First-principles data

Crystal & Space group & Method & Remark & Relative energy E$_{rel}$ (reference: P3121 ordering) [meV per atom] \\
\hline
GaTaO4 & P1 & PBE & doubtful: it includes the strain energy of another functional's geometry & -38.52 \\